| compound | case | theory | remark | ⁶⁷Zn quadrupolar coupling constant C_Q [MHz] |
|---|---|---|---|---|
| low-density a-InGaZnO₄ (ρ = 4.75 g/cm³) | Zn atom (bonded to 4 O; 2.86 Å from the defect) at an O vacancy (charge +2; the missing O was bonded to 1 Ga and 2 Zn; nearest metals Ga at 2.5 Å, Zn at 2.8 Å, Zn at 2.9 Å, In at 3.0 Å and Ga at 3.7 Å) | HSE06 on r2SCAN geometries | such values missed their lab check; a learned potential made the glass | 27.5 |